{"compound": "rhombohedral BaCo(PO4)2", "space_group": "R-3", "method": "r2SCAN+U", "elastic stiffness constant C11 [GPa]": 177, "elastic stiffness constant C12 [GPa]": 36.7, "elastic stiffness constant C13 [GPa]": 44.7, "elastic stiffness constant C33 [GPa]": 74.4, "elastic stiffness constant C44 [GPa]": 53.2, "elastic stiffness constant C14 [GPa]": 19.5}
{"compound": "triclinic FeMo2O8(O2)", "space_group": "P-1", "method": "r2SCAN+rVV10", "elastic stiffness constant C24 [GPa]": 2.2, "elastic stiffness constant C25 [GPa]": 0.6, "elastic stiffness constant C26 [GPa]": 5.6, "elastic stiffness constant C34 [GPa]": 9.0, "elastic stiffness constant C35 [GPa]": -2.7, "elastic stiffness constant C36 [GPa]": 4.1}
{"compound": "rhombohedral AgAsP2Se6", "space_group": "R-3", "method": "r2SCAN+rVV10", "elastic stiffness constant C15 [GPa]": 4.4}
{"compound": "orthorhombic Ta3Mo2B6", "space_group": "Cmmm", "method": "DFT-r2SCAN", "elastic stiffness constant C11 [GPa]": 577, "elastic stiffness constant C12 [GPa]": 205, "elastic stiffness constant C13 [GPa]": 180, "elastic stiffness constant C22 [GPa]": 519, "elastic stiffness constant C23 [GPa]": 216, "elastic stiffness constant C33 [GPa]": 529}